Calculated properties

* MgCuAl2, (001) slab, slab thickness of about 11 Å: DFT (PBEsol) length of lattice vector a 3.983 Å, length of lattice vector b 9.230 Å, average nearest-neighbor distance 2.522 Å, thickness excluding van der Waals radii 9.737 Å
* In2Ga3Al3N8 [Pm], Ge substituting for Al (site 2 of 3), 1 in 6: DFT (PBEsol) length of lattice vector a 7.741 Å, length of lattice vector b 3.237 Å, lattice parameter c 7.753 Å, doped-site bond distance d_avg, averaged over the 4 nearest neighbours 1.927 Å, ΔV/V (per-atom volumes) 1.247 %
* Na2PdH4 [I4/mmm]: DFT (PBEsol) length of lattice vector a 5.253 Å, lattice parameter c 6.528 Å, mass per unit volume 2.884 g/cm³, average nearest-neighbor distance 1.883 Å, average distance from Na to its 8 nearest neighbors 2.482 Å
* Hf3Zr2S3Se7 [P3m1]: r2SCAN+D3(BJ) length of lattice vector a 3.728 Å, lattice parameter c 30.48 Å
* α-elemental thallium, In at a substitutional site, sublattice concentration 1/36: DFT (PBEsol) length of lattice vector a 3.479 Å, lattice parameter c 5.470 Å, doped-site bond distance d_avg, averaged over the 12 nearest neighbours 3.417 Å, ΔV/V (per-atom volumes) -0.219 %
* LaFe4P12 [Im-3], Ni substituting for Fe, 12.5% Ni: DFT (PBEsol) length of lattice vector a 7.748 Å, doped-site bond distance d_avg, averaged over the 6 nearest neighbours 2.275 Å, ΔV/V (per-atom volumes) 0.189 %
* PtPdSi [F-43m], Ge substituting for Si, 1 in 8: DFT (PBE) length of lattice vector a 5.753 Å, doped-site bond distance d_avg, averaged over the 8 nearest neighbours 2.536 Å, ΔV/V (per-atom volumes) 0.973 %
* iron thiogallate, Fe-site Sb in a sheet, sublattice concentration 1/4: DFT (PBEsol) length of lattice vector a 3.670 Å, thickness excluding van der Waals radii 9.236 Å, doped-site bond distance d_avg, averaged over the 6 nearest neighbours 2.641 Å, per-atom area change ΔA/A0 3.790 %
* BaSrZrTiO6 [F-43m], Ga substituting for Zr, 1 in 4: DFT (PBE) length of lattice vector a 8.136 Å, doped-site bond distance d_avg, averaged over the 6 nearest neighbours 2.064 Å, ΔV/V (per-atom volumes) -1.540 %
* Li5NCl2 [P2/m]: DFT (PBE) length of lattice vector a 6.738 Å, length of lattice vector b 3.649 Å, lattice parameter c 9.212 Å, mass per unit volume 1.761 g/cm³, average nearest-neighbor distance 2.170 Å, lattice angle β of the conventional cell 95.09 deg
* rutile CrO2 [P42/mnm]: DFT (PBEsol) length of lattice vector a 4.387 Å, lattice parameter c 2.890 Å, mass per unit volume 5.015 g/cm³, average nearest-neighbor distance 1.882 Å, closest atom–atom distance 1.882 Å [measured: a = 4.41 Å, density = 4.8 g/cm³ (powder)]
* Cs2CuF6 [Fm-3m]: DFT (PBEsol) length of lattice vector a 8.850 Å [measured: a = 8.876 Å (K2PtCl6 type)]
* BaBe3O4 [P-62c], O-site F (5-fold site), sublattice concentration 1/32: DFT (PBE) length of lattice vector a 4.687 Å, lattice parameter c 9.307 Å, doped-site bond distance d_avg, averaged over the 2 nearest neighbours 1.824 Å, ΔV/V (per-atom volumes) 0.524 %
* CaCo2As2 [I4/mmm], Co-site Cu, sublattice concentration 1/10: r2SCAN meta-GGA length of lattice vector a 4.009 Å, lattice parameter c 10.20 Å, doped-site bond distance d_avg, averaged over the 4 nearest neighbours 2.426 Å, ΔV/V (per-atom volumes) 0.899 %
* Pd4Au3Ag2In3 [Imm2], In-site Hg (next to 3 Ag, 4 Au and 5 Pd), Hg doping level: 11.1%: r2SCAN meta-GGA length of lattice vector a 4.128 Å, length of lattice vector b 12.40 Å, lattice parameter c 8.063 Å, doped-site bond distance d_avg, averaged over the 12 nearest neighbours 2.913 Å, ΔV/V (per-atom volumes) 0.064 %
* NiCuZn2 [Pmmm], Cu-site Co, doped with 12.5% cobalt and biaxially strained by -2.4% in the (010) plane (tetragonal {001}): DFT (PBE) length of lattice vector a 2.633 Å, length of lattice vector b 3.545 Å, lattice parameter c 5.303 Å, doped-site bond distance d_avg, averaged over the 12 nearest neighbours 2.590 Å, ΔV/V (per-atom volumes) -0.503 %
* HfPtSe3Te [P3m1]: PBE+D3(BJ) length of lattice vector a 3.791 Å, lattice parameter c 11.40 Å
* SiGe [P3m1], Ge-site S (site 1 of 3), sublattice concentration 1/12: DFT (PBEsol) length of lattice vector a 3.938 Å, lattice parameter c 9.421 Å, doped-site bond distance d_avg, averaged over the 4 nearest neighbours 2.415 Å, ΔV/V (per-atom volumes) -0.895 %
* GaScN2 [R3m]: DFT (PBEsol) length of lattice vector a 3.303 Å, lattice parameter c 16.26 Å, mass per unit volume 4.628 g/cm³, average nearest-neighbor distance 1.988 Å, closest atom–atom distance 1.951 Å
* Ge5Si [Cm]: DFT (PBE) length of lattice vector a 6.995 Å, length of lattice vector b 12.12 Å, lattice parameter c 4.042 Å
* LiPd2Sn [Fm-3m], Li-site Zn, sublattice concentration 1/8: r2SCAN meta-GGA length of lattice vector a 6.303 Å, doped-site bond distance d_avg, averaged over the 8 nearest neighbours 2.675 Å, ΔV/V (per-atom volumes) 0.444 %
* MoSTe [P3m1], Te-site I (site 4 of 4), I doping level: 8.33%: PBE+D3(BJ) length of lattice vector a 3.316 Å, lattice parameter c 25.82 Å, doped-site bond distance d_avg, averaged over the 3 nearest neighbours 2.739 Å, ΔV/V (per-atom volumes) 0.153 %
* Si2GeO6 [C222]: DFT (PBE) length of lattice vector a 5.169 Å, length of lattice vector b 9.104 Å, lattice parameter c 5.699 Å, mass per unit volume 2.784 g/cm³, average nearest-neighbor distance 1.638 Å, average distance from Si to its 4 nearest neighbors 1.625 Å
* Li2Mg3As2Se [P4/mmm]: DFT (PBEsol) length of lattice vector a 3.867 Å, lattice parameter c 9.860 Å